DFT results

compound; case; method; interatomic distance d_P–O from the defect P, averaged over 3 adjacent O atoms [Å]; nitrogen–phosphorus bond distance in the defect center [Å]
zircon-type hafnium silicate; P(Si)–N(O) complex, charge state +1, Cs symmetry; PBEsol at r2SCAN's lattice; 1.552; 1.623